Simulation summary

Formula  Space group  Case  Functional  Remark  Result  observed
Ge2Si2C  Imm2  at 12 GPa  DFT (PBEsol)  -  calculated band gap 0.0 eV  -
ZnBi2O4  C2/m  -  r2SCAN meta-GGA  doubtful  mean electron mass 0.73 m_e  -
Pb3Mg2S5  I4/mmm  -  HSE06 hybrid DFT  -  density 5.859 g/cm³; mean distance to the nearest neighbour 2.638 Å; lattice constant a 4.091 Å; mean distance from the Mg site to its 6 nearest neighbours 2.769 Å  -
Li3AcAs2  P-3m1  -  MS0  -  mean electron mass 0.31 m_e  -
C4H9NO2Te  P-1  -  r²SCAN+D3(BJ)  -  hole mass (harmonic mean over directions) 2.259 m_e  -
Pb3Zn3SeTe5  Cm  -  DFT (PBEsol)  -  mean distance from the Zn site to its first shell of neighbours 2.843 Å  -
SrCaPt4Sb4  P4mm  +4.5% biaxial strain in the (001) plane, other dimensions held  OFR2  doubtful  density of states within about 0.2 eV of the Fermi level 0.529 states/eV per atom; energy relative to the unstrained cell 50.91 meV/atom  -
Pd2S3  R-3m  -  r²SCAN+rVV10  -  volume 16 Å³/atom  -
Cs3RhCl6  R-3  -  GAM  doubtful  hole mass (harmonic mean over directions) 6.468 m_e  -
Zr4NO  Pmmm  -  MACE-MPA-0 (machine-learned potential)  -  energy relative to the I41md order 0.491 meV/atom  -
Cr7Ir  P4/mmm  with the lattice vectors of Co7Ir  r2SCAN meta-GGA  doubtful: it relaxed to a cell whose proportions differ from the given one's by over 8%  density of states within about 0.2 eV of the Fermi level 1.133 states/eV per atom  -
Ba4NiAu  C2/m  -  r2SCAN meta-GGA  -  density 4.726 g/cm³; mean distance to the nearest neighbour 3.119 Å; lattice constant a 17.12 Å; lattice constant b 4.603 Å; lattice constant c 8.068 Å; β of the conventional cell 117.1 °  -
Hf2Mn3Ir  R-3m  magnetic moments in a 120° arrangement  DFT-LDA  -  net moment 0.0 μB/atom  -
Sc2Fe7  C2/m  -  DFT (PBEsol)  -  density 6.907 g/cm³; mean distance to the nearest neighbour 2.474 Å; lattice constant a 4.752 Å; lattice constant b 8.191 Å; lattice constant c 6.127 Å; β of the conventional cell 104.2 °  -
BaPd3Ge  I4mm  -  PET-MAD-S 1.6 (machine-learned potential)  -  shear modulus (Hill average) 23.48 GPa; Young's modulus (Hill average) 64.78 GPa; elastic constant C11 118.4 GPa; elastic constant C12 57.81 GPa; elastic constant C13 85.15 GPa; elastic constant C33 127.7 GPa  -
PbO  Amm2  -  mBJ  -  calculated band gap 2.0 eV  PbO (phase not stated): band gap 2.76 eV